compound & space group & case & experiment & theory & remark & calculated bandgap energy [eV] \\
\hline
Li$_{3}$POSe$_{3}$ & Cm, monoclinic & - & - & hybrid DFT (HSE06) & - & 3.20 \\
W2TiS2Se2Te2 & P3m1 & - & - & PBEsol+SOC & - & 0.00 \\
Ag2Bi2ZrO4Se2 & I4/mmm & +1.5% biaxial strain in the (001) plane & - & mBJ & - & 1.32 \\
Al$_{2}$NbZr$_{3}$C$_{2}$ & P$\bar{3}$m1, trigonal & P-3m1 order with 17% unlike pairs & - & TPSS & - & 0.00 \\
Mg2InSbO6 & R3 & - & - & hybrid DFT (HSE06) & - & 4.10 \\
wolframite nickel tungsten oxide & - & - & band gap 2.97 eV (wolframite) & mBEEF & - & 1.71 \\
ordered In$_{0.75}$Al$_{0.25}$P$_{0.5}$Sb$_{0.5}$ & P3m1, trigonal & +1% biaxial strain in the (10-10) plane & - & mTASK & doubtful: so small a gap may close between the k-points & 0.05 \\
ordered Ta$_{0.25}$Nb$_{0.75}$As$_{0.5}$P$_{0.5}$ & Cm, monoclinic & +0.75% biaxial strain in the (001) plane & - & HSEsol & - & 0.00 \\
AgMgInTe3 & Cm & - & - & DFT (r2SCAN) & - & 0.78 \\
Hf5TiC2N4 & C2/m & +1.5% biaxial strain in the (001) plane & - & DFT-PBEsol & - & 0.00 \\
C$_{10}$Br$_{22}$ & P$\bar{1}$, triclinic & -1.6% biaxial strain in the (100) plane & - & HSEsol & - & 0.00 \\
AgS$_{2}$TaO$_{7}$ & Cmcm, orthorhombic & - & - & LAK & - & 2.72 \\